DFT results

Within HSE06, the (110) surface of Ti3Pt5 (P4/mmm) (7.0 Å film) (remark: doubtful) is found to have a density of states within about 0.2 eV of the Fermi energy of 0.312 states/eV per atom.
The (11-20) surface of Co2PdNi4 (R3m) (6.3 Å film) was studied in PBEsol, where its density of states within about 0.2 eV of the Fermi energy equals 1.371 states/eV per atom, its degree of spin polarisation around EF equals -74.43 % and its maximum spin magnetic moment on a single atom equals 1.945 μ_B.
A (11-20) slab of CoPd (P-6m2, No. 187) (slab thickness = 6.6 Å) was studied in r²SCAN, where its density of states within about 0.2 eV of the Fermi energy equals 0.808 states/eV per atom, its degree of spin polarisation around EF equals -61.06 % and its maximum spin magnetic moment on a single atom equals 2.320 μ_B.
Ti2Ge (I4/mmm) was studied in TM, where its density of states within about 0.2 eV of the Fermi energy equals 0.977 states/eV per atom.
Within r²SCAN, a (11-20) slab of ZrNb3C3 (R3m, No. 160) (slab thickness = 4.7 Å) is found to have a density of states within about 0.2 eV of the Fermi energy of 0.632 states/eV per atom.
WMoCrC3 (P3m1, No. 156) was studied in HSEsol, where its density of states within about 0.2 eV of the Fermi energy equals 0.157 states/eV per atom.
A (010) slab of Hf2NbAl (Cmcm, No. 63) (slab thickness = 4.9 Å) was studied in PBEsol, where its density of states within about 0.2 eV of the Fermi energy equals 0.888 states/eV per atom.
Y2PdGe (P21/m, No. 11) was studied in LDA, where its density of states within about 0.2 eV of the Fermi energy equals 0.417 states/eV per atom.
A (110) film of TiMo2 (about 11 Å thick, with Ta for the outermost Ti) was studied in HSE06 (remark: doubtful), where its density of states within about 0.2 eV of the Fermi energy equals 0.559 states/eV per atom.
Sc2AgGa2 (P4/mbm, No. 127) was studied in LDA, where its density of states within about 0.2 eV of the Fermi energy equals 0.681 states/eV per atom.
Mn4GaC2As (P-6m2, No. 187) was studied in r²SCAN, where its density of states within about 0.2 eV of the Fermi energy equals 0.379 states/eV per atom, its degree of spin polarisation around EF equals -36.77 % and its maximum spin magnetic moment on a single atom equals 2.367 μ_B.
Within HSE06, a (110) slab of RhNi4 (I4/m, No. 87) (slab thickness = 11.9 Å) (remark: doubtful: the cells may be in different spin or electronic states, so their differences needn't come from the stated change) is found to have a density of states within about 0.2 eV of the Fermi energy of 0.261 states/eV per atom, a degree of spin polarisation around EF of -14.85 % and a maximum spin magnetic moment on a single atom of 1.126 μ_B.
Within LDA, a film with its surfaces parallel to the (100) planes of FePd2Cu (t_film ≈ 8 Å, surface ∥ parent {110}_tet, Ni replacing the outermost Cu) is found to have a density of states within about 0.2 eV of the Fermi energy of 0.999 states/eV per atom, a degree of spin polarisation around EF of -65.19 % and a maximum spin magnetic moment on a single atom of 3.239 μ_B.
Within PBEsol, a (101) slab of Ag4Sn (I4/m, No. 87) (slab thickness = 3.5 Å) is found to have a density of states within about 0.2 eV of the Fermi energy of 0.367 states/eV per atom.
Within HSE06, a (110) slab of Hf2RuRh (Fm-3m, No. 225) (slab thickness = 4.6 Å) (remark: doubtful) is found to have a density of states within about 0.2 eV of the Fermi energy of 0.479 states/eV per atom.
The (100) surface of CaNbIr2Al (I-4m2) (6.2 Å film) was studied in SG4, where its density of states within about 0.2 eV of the Fermi energy equals 0.730 states/eV per atom.
Within SCAN+rVV10, a (10-10) slab of TiNbAl (P63/mmc, No. 194) (slab thickness = 7.9 Å) (remark: doubtful) is found to have a density of states within about 0.2 eV of the Fermi energy of 0.937 states/eV per atom.
Hf2ZrNi (P4/mmm, No. 123) was studied in PBEsol, where its density of states within about 0.2 eV of the Fermi energy equals 0.810 states/eV per atom, its average vF equals 3.302 10⁵ m/s, its arithmetic mean of the Voigt and Reuss shear moduli equals 54.85 GPa, its Hill Young's modulus EH equals 143.9 GPa, its second-order elastic constant C11 equals 218.9 GPa and its second-order elastic constant C12 equals 74.67 GPa.
Ti2Pd2Ag (P4/mbm, No. 127) was studied in HISS, where its density of states within about 0.2 eV of the Fermi energy equals 0.511 states/eV per atom.
Within r²SCAN, a (010) slab of Au3Ag4 (Immm, No. 71) (slab thickness = 6.1 Å) (remark: doubtful) is found to have a density of states within about 0.2 eV of the Fermi energy of 0.339 states/eV per atom.
ScPdAg (I4mm, No. 107) was studied in r2SCAN+rVV10, where its density of states within about 0.2 eV of the Fermi energy equals 0.579 states/eV per atom and its average vF equals 4.360 10⁵ m/s.
A (100) slab of YNi2B2C (I4/mmm, No. 139) (slab thickness = 3.5 Å) was studied in r²SCAN, where its density of states within about 0.2 eV of the Fermi energy equals 0.524 states/eV per atom.
The (001) surface of Pt2GaSi (P21/m) (18.7 Å film) was studied in r²SCAN, where its density of states within about 0.2 eV of the Fermi energy equals 0.289 states/eV per atom.
A (101) slab of Sc3Zn2In (P4/mmm, No. 123) (slab thickness = 9.5 Å) was studied in TM, where its density of states within about 0.2 eV of the Fermi energy equals 0.984 states/eV per atom.